DFT results

Crystal; Space group; Theory; Bulk modulus [GPa]
Nb6WSi; Pm-3; HSE06; 201